manganese gallium molybdenum oxide (MnGa$_2$MoO$_6$) (C2/c); r2SCAN+U; mean on-site interatomic force constant (IFC) for Mn 138 N/m; mean on-site interatomic force constant (IFC) for Ga 348 N/m; mean on-site interatomic force constant (IFC) for Mo 434 N/m; mean on-site interatomic force constant (IFC) for O 227 N/m
monoclinic wolframite-type copper(II) tungstate; r2SCAN meta-GGA; mean on-site interatomic force constant (IFC) for Cu 178 N/m; mean on-site interatomic force constant (IFC) for W 705 N/m; mean on-site interatomic force constant (IFC) for O 260 N/m
aluminium sulfide (Cc); r2SCAN meta-GGA; mean on-site interatomic force constant (IFC) for Al 207 N/m; mean on-site interatomic force constant (IFC) for S 163 N/m
Ba(OH)$_2$·3H$_2$O (Pnma); r2SCAN+rVV10; mean on-site interatomic force constant (IFC) for Ba 108 N/m; mean on-site interatomic force constant (IFC) for O 413 N/m; mean on-site interatomic force constant (IFC) for H 228 N/m
CrSi2-type HfSn$_2$; r2SCAN meta-GGA; mean on-site interatomic force constant (IFC) for Hf 127 N/m; mean on-site interatomic force constant (IFC) for Sn 112 N/m
chromium hafnium sulfide (Cr$_2$HfS$_4$) (C2/m); r2SCAN meta-GGA; mean on-site interatomic force constant (IFC) for Cr 132 N/m; mean on-site interatomic force constant (IFC) for Hf 156 N/m; mean on-site interatomic force constant (IFC) for S 124 N/m
Ba2Fe2OS2F2 (I4/mmm); r2SCAN meta-GGA; mean on-site interatomic force constant (IFC) for Ba 107 N/m; mean on-site interatomic force constant (IFC) for Fe 89 N/m; mean on-site interatomic force constant (IFC) for O 119 N/m; mean on-site interatomic force constant (IFC) for S 86 N/m; mean on-site interatomic force constant (IFC) for F 69 N/m
barium strontium iridium oxide (Ba$_3$SrIrO$_6$) (R-3c); r2SCAN meta-GGA; mean on-site interatomic force constant (IFC) for Ba 97 N/m; mean on-site interatomic force constant (IFC) for Sr 160 N/m; mean on-site interatomic force constant (IFC) for Ir 514 N/m; mean on-site interatomic force constant (IFC) for O 125 N/m
CrNbSe$_4$S (P2$_1$/m); r2SCAN+rVV10; mean on-site interatomic force constant (IFC) for Cr 153 N/m; mean on-site interatomic force constant (IFC) for Nb 259 N/m; mean on-site interatomic force constant (IFC) for Se 126 N/m; mean on-site interatomic force constant (IFC) for S 168 N/m
Mn5Fe (Cmmm); r2SCAN meta-GGA; mean on-site interatomic force constant (IFC) for Mn 120 N/m; mean on-site interatomic force constant (IFC) for Fe 142 N/m
cesium gallium sulfide (CsGa$_3$S$_5$) (P2$_1$/c); r2SCAN+rVV10; mean on-site interatomic force constant (IFC) for Cs 25 N/m; mean on-site interatomic force constant (IFC) for Ga 194 N/m; mean on-site interatomic force constant (IFC) for S 147 N/m
intermetallic LaAu (Pnma); r2SCAN meta-GGA; mean on-site interatomic force constant (IFC) for La 70 N/m; mean on-site interatomic force constant (IFC) for Au 57 N/m